Simulation summary

r²SCAN gives tetragonal BaAuGa2Sn in I4mm, #107 a Ba 5d contribution to N(EF) in states per eV per Ba atom of 0.41, an Au 5d contribution to N(EF) in states per eV per Au atom of 0.095, a Ga 4s contribution to N(EF) in states per eV per Ga atom of 0.093, a Ga 4p contribution to N(EF) in states per eV per Ga atom of 0.37, a Sn 5s contribution to N(EF) in states per eV per Sn atom of 0.020 and a Sn 5p contribution to N(EF) in states per eV per Sn atom of 0.41. r²SCAN gives rhombohedral Pd3Se8 in R-3, #148 a Pd 4d contribution to N(EF) in states per eV per Pd atom of 0.68 and a Se 4p contribution to N(EF) in states per eV per Se atom of 0.50. r²SCAN predicts that orthorhombic Sc5ZrAl6 in Immm, #71 has a Sc 3d contribution to N(EF) in states per eV per Sc atom of 0.64, a Zr 4d contribution to N(EF) in states per eV per Zr atom of 0.99 and an Al 3p contribution to N(EF) in states per eV per Al atom of 0.091. r²SCAN gives Mg12CuIn3 in P4/mmm a Cu 3d contribution to N(EF) in states per eV per Cu atom of 0.059, an In 5s contribution to N(EF) in states per eV per In atom of 0.053 and an In 5p contribution to N(EF) in states per eV per In atom of 0.64.